According to r²SCAN+U shifted to the HSE06 gap, cubic CoSc$_2$O$_4$ in Fd-3m has a direct absorption onset at α = 10 μm⁻¹ of 5.32 eV, a direct absorption coefficient at 589 nm of 0.00 per μm and a maximum theoretical PV efficiency for a 0.5-micrometer-thick absorber (direct absorption only) of 0.0 %.
At the r²SCAN+rVV10 shifted to the HSE06 gap level, cubic Li$_3$VS$_4$ in P-43m shows a direct absorption onset at α = 10 μm⁻¹ of 3.50 eV, a direct absorption coefficient at 589 nm of 0.00 per μm and a maximum theoretical PV efficiency for a 0.5-micrometer-thick absorber (direct absorption only) of 1.3 %.